Computed values

## BaAu6Al4 [No. 1]
DFT-r2SCAN results
plasma frequency ω_p: 3.16 eV
root-mean-square Fermi velocity: 5.44 ×10⁵ m/s
bulk resistivity × electron mean free path: 28.8 ×10⁻¹⁶ Ω m²
minimum unscreened plasma frequency: 2.88 eV
maximum plasma energy ħω_p: 3.41 eV
resistivity–mean free path product along the best axis: 25.0 ×10⁻¹⁶ Ω m²

## Ca3Pt2Ga4 [C2/m]
DFT-r2SCAN results
plasma frequency ω_p: 4.05 eV
root-mean-square Fermi velocity: 5.13 ×10⁵ m/s
bulk resistivity × electron mean free path: 17.0 ×10⁻¹⁶ Ω m²
minimum unscreened plasma frequency: 2.99 eV
maximum plasma energy ħω_p: 5.14 eV
resistivity–mean free path product along the best axis: 11.2 ×10⁻¹⁶ Ω m²

## ordered ZnGa1.5Al0.5 [No. 11]
DFT-r2SCAN results
plasma frequency ω_p: 5.24 eV
root-mean-square Fermi velocity: 9.16 ×10⁵ m/s
bulk resistivity × electron mean free path: 17.7 ×10⁻¹⁶ Ω m²
minimum unscreened plasma frequency: 3.53 eV
maximum plasma energy ħω_p: 6.02 eV
resistivity–mean free path product along the best axis: 13.3 ×10⁻¹⁶ Ω m²

## Fe2CoB2 [No. 71]
DFT-r2SCAN results
plasma frequency ω_p: 5.19 eV
root-mean-square Fermi velocity: 3.58 ×10⁵ m/s
bulk resistivity × electron mean free path: 7.85 ×10⁻¹⁶ Ω m²
minimum unscreened plasma frequency: 4.47 eV
maximum plasma energy ħω_p: 5.83 eV
resistivity–mean free path product along the best axis: 6.23 ×10⁻¹⁶ Ω m²

## Ba2Rh4InSn [No. 164]
DFT-r2SCAN results
plasma frequency ω_p: 3.04 eV
root-mean-square Fermi velocity: 4.71 ×10⁵ m/s
bulk resistivity × electron mean free path: 29.3 ×10⁻¹⁶ Ω m²
minimum unscreened plasma frequency: 0.53 eV
maximum plasma energy ħω_p: 3.70 eV
resistivity–mean free path product along the best axis: 19.8 ×10⁻¹⁶ Ω m²

## V6FeAl [No. 200]
DFT-r2SCAN results
plasma frequency ω_p: 2.87 eV
root-mean-square Fermi velocity: 2.63 ×10⁵ m/s
bulk resistivity × electron mean free path: 16.9 ×10⁻¹⁶ Ω m²
degree of transport spin polarisation: -26 %

## VMn2Ru [F-43m]
DFT-r2SCAN results
plasma frequency ω_p: 4.20 eV
root-mean-square Fermi velocity: 3.32 ×10⁵ m/s
bulk resistivity × electron mean free path: 10.1 ×10⁻¹⁶ Ω m²
degree of transport spin polarisation: -21 %

## LaNi8P5 [Pmmn]
DFT-r2SCAN results
plasma frequency ω_p: 2.72 eV
root-mean-square Fermi velocity: 2.55 ×10⁵ m/s
bulk resistivity × electron mean free path: 18.3 ×10⁻¹⁶ Ω m²
minimum unscreened plasma frequency: 2.13 eV
maximum plasma energy ħω_p: 3.38 eV
resistivity–mean free path product along the best axis: 12.9 ×10⁻¹⁶ Ω m²

## YRuRhSn [No. 216]
DFT-r2SCAN results
plasma frequency ω_p: 2.11 eV
root-mean-square Fermi velocity: 5.35 ×10⁵ m/s
bulk resistivity × electron mean free path: 64.5 ×10⁻¹⁶ Ω m²

## Y5In4Al [P4/mmm]
DFT-r2SCAN results
plasma frequency ω_p: 3.41 eV
root-mean-square Fermi velocity: 5.10 ×10⁵ m/s
bulk resistivity × electron mean free path: 26.0 ×10⁻¹⁶ Ω m²
minimum unscreened plasma frequency: 2.79 eV
maximum plasma energy ħω_p: 3.68 eV
resistivity–mean free path product along the best axis: 22.4 ×10⁻¹⁶ Ω m²

## Y2Pd12Ga7 [No. 147]
DFT-r2SCAN results
plasma frequency ω_p: 3.36 eV
root-mean-square Fermi velocity: 4.06 ×10⁵ m/s
bulk resistivity × electron mean free path: 20.3 ×10⁻¹⁶ Ω m²
minimum unscreened plasma frequency: 3.32 eV
maximum plasma energy ħω_p: 3.42 eV
resistivity–mean free path product along the best axis: 18.9 ×10⁻¹⁶ Ω m²

## Pt6Cu5Ga [No. 71]
DFT-r2SCAN results
plasma frequency ω_p: 6.07 eV
root-mean-square Fermi velocity: 6.89 ×10⁵ m/s
bulk resistivity × electron mean free path: 9.80 ×10⁻¹⁶ Ω m²
minimum unscreened plasma frequency: 5.80 eV
maximum plasma energy ħω_p: 6.27 eV
resistivity–mean free path product along the best axis: 9.15 ×10⁻¹⁶ Ω m²

## Rb4IrSbCl12 [P4/mmm]
r2SCAN+rVV10 results
plasma frequency ω_p: 0.80 eV
root-mean-square Fermi velocity: 1.76 ×10⁵ m/s
bulk resistivity × electron mean free path: 136 ×10⁻¹⁶ Ω m²
minimum unscreened plasma frequency: 0.38 eV
maximum plasma energy ħω_p: 0.95 eV
resistivity–mean free path product along the best axis: 97.6 ×10⁻¹⁶ Ω m²

## Ag3BiTe4 [Pmn21]
r2SCAN+rVV10 results
plasma frequency ω_p: 1.77 eV
root-mean-square Fermi velocity: 2.49 ×10⁵ m/s
bulk resistivity × electron mean free path: 40.8 ×10⁻¹⁶ Ω m²
minimum unscreened plasma frequency: 1.45 eV
maximum plasma energy ħω_p: 2.00 eV
resistivity–mean free path product along the best axis: 33.3 ×10⁻¹⁶ Ω m²

## HfZrZn2In [Amm2]
DFT-r2SCAN results
plasma frequency ω_p: 3.50 eV
root-mean-square Fermi velocity: 4.61 ×10⁵ m/s
bulk resistivity × electron mean free path: 19.0 ×10⁻¹⁶ Ω m²
minimum unscreened plasma frequency: 3.20 eV
maximum plasma energy ħω_p: 3.97 eV
resistivity–mean free path product along the best axis: 15.1 ×10⁻¹⁶ Ω m²

## SrLaIn4 [No. 216]
DFT-r2SCAN results
plasma frequency ω_p: 3.76 eV
root-mean-square Fermi velocity: 5.18 ×10⁵ m/s
bulk resistivity × electron mean free path: 20.4 ×10⁻¹⁶ Ω m²